We ran r2SCAN on a neutral N vacancy (site 4 of 5) in V2W3N5 (Cm) (30-atom cell) and found that its average outward relaxation of the first-neighbor shell around the defect is -0.020 Å and its largest displacement magnitude among host-lattice atoms is 0.040 Å.
When GaAl2P3(010) (Cmc2_1) (10.0 Å film) is calculated with HISS+SOC, the theoretical band gap Eg is 2.85 eV.
We ran r2SCAN+SOC on ScNbGe(001) (I4/mmm) (7.4 Å film) and found that its surface energy per unit area is 1.00 J/m2.
When Sn4OF6(001) (P2_12_12_1) (8.0 Å film) is calculated with r2SCAN, the E_vac − E_VBM is 6.04 eV.
We ran WC on Ti2Pt3Zn(100) (C2/m) (12.3 Å film) and found that its theoretical band gap Eg is 0.00 eV.
When a neutral Ta vacancy (site 2 of 2) in Ta5Nb3C8 (P4/mmm) (32-atom cell, from the pure elements) is calculated with PBEsol (remark: doubtful), the defect formation enthalpy ΔHf is 4.68 eV.
We ran PBEsol on VCr2Co3Rh2 (C2/m) and found that its ΔEf is -0.05 eV per atom.
We ran HSE06 on NiAg2Zn5(100) (I4/mmm) (8.0 Å film) (remark: doubtful: it includes the strain energy of another functional's geometry) and found that its surface energy per unit area is 1.00 J/m2.
When La2Bi2O4I3Br (I4mm) is calculated with HSE06+D3, the V/N is 25.2 A^3/atom.
We ran r2SCAN on Zr2Pd3NiAl2(11-20) (P3m1) (4.2 Å film) and found that its surface energy per unit area is 1.82 J/m2.
We ran MACE-MPA-0 (machine-learned potential) on CrZrTaC3(010) (Imm2) (8.9 Å film) and found that its surface energy per unit area is 1.68 J/m2.
We ran PBEsol+DMFT on LuSc3Ni2Ga2 (I4mm) and found that its theoretical band gap Eg is 0.00 eV.